First-principles data

Within r2SCAN+rVV10, pseudomorphic 2 ML Ir/Ru(0001) (remark: the program warned about an electronic state; the added element's arrangement is assumed) is found to have a d-band centre of top-layer Ir relative to the Fermi level of -2.33 eV.